DFT results

With r2SCAN+rVV10, we obtain for Re_5/graphene (energetically best arrangement flat on the substrate) a closest Re···Re contact within the cluster of 2.25 Å, a shortest distance to a surface C atom of 2.16 Å, a Σq_Bader over the cluster atoms of 1.40 e, a net spin magnetisation of the cluster by Hirshfeld partitioning of 1.0 Bohr magnetons and a cluster/support interaction energy with the isolated cluster kept at its adsorbed geometry (positive for attraction) of 2.69 eV. Calculations on Re_3 on clean α-Al2O3(0001) (energetically best arrangement flat on the substrate) with r2SCAN+rVV10 yield a closest Re···Re contact within the cluster of 2.28 Å, a shortest distance to a surface O atom of 2.11 Å, a Σq_Bader over the cluster atoms of 0.00 e, a net spin magnetisation of the cluster by Hirshfeld partitioning of 0.9 Bohr magnetons and a cluster/support interaction energy with the isolated cluster kept at its adsorbed geometry (positive for attraction) of 5.77 eV.